DFT results

ωB97M-V//r²SCAN+rVV10 run on SiO2 (amorphous, 4.1 OH/nm²) with the adsorbate from O-H* + Ru(PhEt)(Et-chd) → O-Ru(PhEt)(Et-chd·H)*, reaction Ru(PhEt)(Et-chd·H)* + H2 → RuH(PhEt)* + Et-chd·H2, simulation cell cross-section 1.45 nm² (remark: not checked against measurements; a higher saddle may lie on the way; a lower path may exist; one patch of a glass that a learned potential made; the precursor's own reaction is doubtful; the slab has a lower form) finished: reaction barrier from the adsorbed state = 0.67 eV, energy of the transition state with respect to the separated reactants = 0.58 eV
rev-vdW-DF2//r²SCAN+rVV10 run on H/Si(001)-(2×1), H-covered everywhere but the reaction site, reaction SiCl3* + H* → SiCl2* + HCl(g) (elimination from an adsorbed fragment; the group's Cl leaves with the other site's H) at neighbouring atoms of two dimers in one row (Si-SiCl3 and Si-H), periodic surface cell, 2.36 nm² (remark: not checked against measurements; a lower path may exist) finished: reaction barrier = 3.04 eV